Computed values

rhombohedral Ni3PSn2Cl (space group R3m), uniaxial strain ∥ [11-20]: +1% by PBE -> lattice constant a 5.506 Å, lattice constant c 13.54 Å, density 6.682 g/cm³, mean distance to the nearest neighbour 2.333 Å, shortest distance from Sn to its first shell of neighbours 2.649 Å, longest distance from Sn to its first shell of neighbours 3.293 Å
monoclinic W2Re2SSe7 (space group Pm), uniaxial strain ∥ [100]: +2.4% by r²SCAN+D3(BJ) -> lattice constant a 5.856 Å, lattice constant b 3.219 Å, lattice constant c 12.95 Å, density 9.015 g/cm³, mean distance to the nearest neighbour 2.477 Å, shortest distance from S to its first shell of neighbours 2.365 Å
monoclinic Co6Pd (space group C2/m), ε_biax = +1.2% in the (001) plane by PBEsol -> lattice constant a 8.005 Å, lattice constant b 3.576 Å, lattice constant c 5.516 Å, density 9.760 g/cm³, mean distance to the nearest neighbour 2.412 Å, shortest distance from Pd to its first shell of neighbours 2.531 Å
monoclinic SbTaCl8 (space group P2) by PBE+D3(BJ) -> lattice constant a 6.250 Å, lattice constant b 7.450 Å, lattice constant c 6.582 Å, density 3.372 g/cm³, mean distance to the nearest neighbour 2.368 Å, β of the conventional cell 109.6 °